{"formula": "rhombohedral Li₂Cr₃VO₈", "sg": "R3̄m, rhombohedral", "xc": "r2SCAN+U", "magnetization M [μ_B/atom]": 0.00}
{"formula": "cubic NaBaH₃", "sg": "Pm3̄m, cubic", "xc": "r²SCAN", "magnetization M [μ_B/atom]": 0.00}
{"formula": "rhombohedral NiRhGaGe", "sg": "R3, rhombohedral", "xc": "r²SCAN", "magnetization M [μ_B/atom]": 0.00}
{"formula": "rhombohedral aluminum orthovanadate", "sg": "R32, rhombohedral", "xc": "r2SCAN+rVV10", "magnetization M [μ_B/atom]": 0.00}
{"formula": "orthorhombic lithium gallium oxide", "sg": "Pmc2₁, orthorhombic", "xc": "r2SCAN+rVV10", "magnetization M [μ_B/atom]": 0.00}
{"formula": "orthorhombic ZnBe₂S₃", "sg": "Imm2, orthorhombic", "xc": "r²SCAN", "magnetization M [μ_B/atom]": 0.00}
{"formula": "hexagonal Laves phase GdRu₂", "xc": "r²SCAN", "magnetization M [μ_B/atom]": 2.08, "expt.": "saturation moment per atom 2.12 μB (C14)"}
{"formula": "monoclinic HgGa₂Se₂S₂", "sg": "C2, monoclinic", "xc": "HSE06+D3", "magnetization M [μ_B/atom]": 0.00}
{"formula": "tetragonal Fe₄RuSi₅", "sg": "P4/mmm, tetragonal", "xc": "r²SCAN", "magnetization M [μ_B/atom]": 0.00}
{"formula": "monoclinic InHf₂SbO₈", "sg": "C2/c, monoclinic", "xc": "r²SCAN", "magnetization M [μ_B/atom]": 0.00}
{"formula": "rhombohedral Mg₅OsP₂H₆", "sg": "R3̄m, rhombohedral", "xc": "r²SCAN", "magnetization M [μ_B/atom]": 0.00}
{"formula": "tetragonal LuRu₂Si₂", "sg": "I4/mmm, tetragonal", "xc": "r2SCAN+rVV10", "magnetization M [μ_B/atom]": 0.00}
{"formula": "hexagonal BaRh₂", "sg": "P6₃/mmc, hexagonal", "xc": "r²SCAN", "magnetization M [μ_B/atom]": 0.00}
{"formula": "IrPtSn2", "sg": "P-3m1", "xc": "PBE", "magnetization M [μ_B/atom]": 0.00}
{"formula": "Ni2ZnGe", "sg": "Fm-3m", "xc": "PBE", "magnetization M [μ_B/atom]": 0.00}
{"formula": "KPrO2", "sg": "R-3m", "xc": "r²SCAN", "remark": "4f moments left out", "magnetization M [μ_B/atom]": 0.00}